Hf2CuIr [Fm-3m] / WC / density of electronic states g(E) within roughly 0.2 eV on either side of the Fermi level 0.702 states/eV per atom